Simulation summary

ScNbRuFe (P4mm) | PBE (remark: doubtful) | largest spin moment on one atom: 0.394 μB
ZnSnSbAs (I212121), 1 + 1 superlattice | r2SCAN | density of states within about 0.4 eV of the Fermi level: 0.033 states/eV per atom
Ga2AsP (#115) | r2SCAN | volume: 21.5 Å³ per atom
Na2Mg2SbAs (#51), 1/1 superlattice | PET-MAD-S 1.6 (machine-learned potential) | energy of formation: -0.72 eV per atom
TiZrN2 (#187) | optB88-vdW | density of states within about 0.4 eV of the Fermi level: 0.301 states/eV per atom
InGaS2, sheet | PBE+D3(BJ) (remark: doubtful) | electron affinity: 4.54 eV
ZnCdSeTe (#156), 2/2 superlattice | PET-OMat-S (machine-learned potential) | volume: 29.8 Å³ per atom
CsCl-type CsI (Pm-3m) | PBEsol | hole mass (harmonic mean over directions): 0.860 m_e